First-principles data

Within harmonic transition-state theory on rev-vdW-DF2, the Rh(CH2CHCH2)2(CH2CHCH)* fragmentation step giving Rh(CH2CHCH2)2* + CH2CHCH* on an Rh(111) slab (remark: this method missed its lab check on barriers; the saddle has no imaginary mode on a rigid slab) is found to have a log10 of the forward rate coefficient in s⁻¹ at 200 °C of 11.5, a log10 of the forward rate coefficient in s⁻¹ at 300 °C of 11.8, a log10 of the forward rate coefficient in s⁻¹ at 400 °C of 12.0 and a log10 of the backward rate constant in site⁻¹ s⁻¹ at 300 °C and unit coverages of 10.1.

A rhodium-for-silicon substitution in beta-silicon nitride (spin state with total moment 3 μB for defect charge -2 and 2 μB for defect charge -3, metastable form of the defect at charge -3) was studied in HSE06 (remark: one charge is never the lowest (negative U); such barriers missed their lab check, and real ones can be far lower), where its ΔEb for e⁻ capture (Marcus), initial charge state -2 equals 0.00 eV.

The reaction Ge2H6(g) → Ge2H5* + H* (dissociative adsorption) at two neighbouring rebonded atoms at a step's foot (bare Si and bare Si) on clean vicinal Si(001)-2×1 with rebonded SB steps (4.73 nm² slab cell) was studied in HSE06-D3(BJ)//r²SCAN+rVV10 (remark: r2SCAN+rVV10 missed its lab check on barriers; other bonds change too; the steps were kept buckled, though a level form with spins is lower in some methods), where its forward reaction barrier from the adsorbed state equals 0.26 eV.

Within PBE0-D3(BJ)//ωB97X-D3(BJ), the gas-phase ligand exchange Al(CH3CH(CH3)O)(CH3)2 + Si2H6 → AlH(CH3CH(CH3)O)(CH3) + CH3SiH2SiH3 (remark: not checked against measurements) is found to have an activation enthalpy at 298 K relative to the separated reactants on the singlet surface of 83.5 kJ mol⁻¹.